* manganese(III) fluoride (MnF<sub>3</sub>) [C2/c, No. 15], temperature: 300: Boltzmann equation in r²SCAN+U (remark: without scattering by spins) average lattice thermal conductivity at 300 K (r2SCAN+U) 4.63 W/m-K, r2SCAN+U BTE phonon thermal conductivity κ<sub>ph</sub> in the direction of poorest heat conduction at 300 K 3.34 W/m-K
* Mn<sub>2</sub>F<sub>5</sub> [P-1, No. 2], temperature: 300: Boltzmann equation in r²SCAN+U (remark: without scattering by spins) average lattice thermal conductivity at 300 K (r2SCAN+U) 2.06 W/m-K, r2SCAN+U BTE phonon thermal conductivity κ<sub>ph</sub> in the direction of poorest heat conduction at 300 K 1.19 W/m-K